Simulation summary

formula; symmetry; case; method; computed widest gap in the density of states around EF [eV]; computed HOMO-LUMO gap [eV]; lab value
HfZr3O8; Pmm2; -; r²SCAN; 4.683; 4.683; -
ordered Ge₀.₃Si₀.₇; Imm2; Ga_Si center (site 2 of 4), doped with 7.14% gallium; GGA-PBE; 0.333; 0.000; Ge0.3Si0.7 (alloy, amorphous): optical gap = 1.5 eV (film, hydrogenated (a-SiGe:H), Tauc plot)